Simulation summary

Formula	Case	Theory	Remark	Ru 3d5/2 BE (vs. EF, one-point calibration to experiment) [eV]	Ru 3d5/2 BE shift from the substrate signal [eV]
Ru(0001)-p(2×2)-O (θ = 1/4, hcp sites)	surface Ru atom (bonded to 9 Ru, and to F of the adsorbate; 1.2 Å below the adsorbate-free surface's top heavy atom; one of 2 alike) beside intact adsorbed TiF4, coverage 0.99 × 10¹⁴ cm⁻²	PBEsol ΔSCF on r2SCAN+rVV10 geometries	its lab check passed, but had no case like this; a bond of the surface opens	279.82	-0.18